Calculated properties

PBEsol+SOC run on HfNbMn2(110) (P4/mmm, No. 123), 4.3 Å thick finished: surface energy γ = 2.41 J/m^2
v2-sregTM run on TaWGe2Si2 (P4/mmm), neutral Ge vacancy, 24-atom cell finished: DOS within ~0.4 eV of EF = 0.395 states/eV per atom
HSE12s run on Pd9Al2Bi (P4/mmm, No. 123), silver at the palladium position (site 1 of 4), substituted fraction x = 1/36 finished: DOS within ~0.4 eV of EF = 0.357 states/eV per atom
HSE06 run on MgPtAs(110) (F-43m, No. 216), 10.7 Å thick finished: DOS within ~0.2 eV of EF = 0.283 states/eV per atom
r2SCAN run on Cr2Rh9Co (P4/mmm, No. 123) finished: cell length a = 3.767 Å, unit-cell edge length c = 11.33 Å
PET-MAD-S 1.6 (machine-learned potential) run on AuCu2In4 (C2/m, No. 12) finished: lowest zone-center optical phonon frequency (negative if imaginary) = 56.44 cm⁻¹
optPBE-vdW run on Zn4SSeTe2 (R3m, No. 160), antimony at the zinc position (next to 3 S and 1 Te), substituted fraction x = 1/16 finished: substitution energy = 2.23 eV
LDA run on ordered Sb2Se1.5Te1.5, neutral vacancy on the tellurium sublattice (site 1 of 3) in a sheet, supercell size: 20 atoms finished: theoretical maximum gap around the Fermi energy = 0.346 eV, theoretical HOMO-LUMO gap = 0.346 eV
HSE12 run on FeCo4Ni(11-20) (P3m1, No. 156), 6.1 Å thick (remark: doubtful: the cells may differ in a second way, such as a distortion that only some of them made, so their differences needn't come from the stated change) finished: DOS within ~0.2 eV of EF = 0.134 states/eV per atom, spin polarisation near the Fermi level = 59.33 %
r²SCAN+SOC run on Ti2InN (R-3m), Sn substituting for In, 1 in 7 finished: substitution energy = 0.24 eV
r²SCAN+rVV10 run on InGaAlN3 (P6_3mc, No. 186), titanium at the indium position, substituted fraction x = 1/8 (remark: doubtful) finished: substitution energy = -2.70 eV
LDA run on BeAl2SiN4 (I-42m, No. 121), lead at the aluminum position, substituted fraction x = 1/16 finished: net spin magnetization integrated over the cell = 0.999 μB, maximum local spin moment = 0.157 μB
r2SCAN run on Mg2Au3Cu(010) (Cmmm, No. 65), 20.2 Å thick finished: DOS within ~0.2 eV of EF = 0.267 states/eV per atom
PBEsol run on PtAuBi2 (R-3m, No. 166), neutral vacancy on the gold sublattice, 28-atom supercell, referenced to the pure elements finished: formation energy = -0.03 eV
PBEsol run on HfTiMoNi, thin film exposing the (110) face, ~9 Å thick, outermost Ni replaced by Co finished: DOS within ~0.2 eV of EF = 1.128 states/eV per atom, spin polarisation near the Fermi level = -4.77 %
HSE06 run on chalcopyrite ZnSnP2, bismuth at the phosphorus position, with 6.25% bismuth finished: cell length a = 5.717 Å, unit-cell edge length c = 11.44 Å, average bond length at the dopant site (4 nearest neighbors) = 2.722 Å, change in average atomic volume = 2.705 %